Simulation summary

Formula, Theory, Volume added by the dopant [Å³], Energy left once the dopant is taken out [eV], "Volume change left once the dopant is taken out, in size [Å³]"
"B-for-Si substitution in layer 1 of wide a-Ti₀.₅₀Si₀.₅₀/Si interface sample 4 (site 5, NN: 3 Ti + 2 Si)", DFT-r2SCAN, 5.78, -0.00028, 0.25